crystal & symmetry & case & method & result \\
\hline
PdPb$_2$ & No. 140 & - & DFT-r2SCAN & density of states within about 0.4 eV of the Fermi level 0.453 states/eV per atom \\
Al$_2$SSe & No. 187 & - & PBE+D3(BJ) & formation energy -0.78 eV per atom \\
B2 ScRu (1 1 0) & - & thickness t = 4.5 Å & DFT-PBE & mean distance to the nearest neighbour 2.644 Å; distance between the film's outermost nuclei 2.289 Å; shortest distance between two atoms 2.644 Å \\
Sb$_4$S$_3$Te$_3$ & No. 8 & - & PBE+D3(BJ) & volume 27.4 Å³ per atom \\
In$_2$AlSb$_3$ & No. 119 & $\mathrm{Cd_{Al}}$ defect, sublattice concentration 1/5 & DFT-PBE & lattice constant a 4.605 Å; lattice constant c 19.51 Å; mean distance from the doped site to its 4 nearest neighbours 2.847 Å; change in volume per atom 0.318 % \\
In$_3$AuSn & No. 8 & - & DFT-PBEsol & formation energy -0.07 eV per atom \\
MoSi$_3$C$_4$ & No. 156 & neutral $\mathrm{Vac_{Mo}}$ defect, 32-atom cell, chemical potentials of the pure elements & DFT-PBEsol & formation energy 2.88 eV \\
Bi$_2$OS$_2$ & - & 2D sheet & WC & electron affinity 4.23 eV \\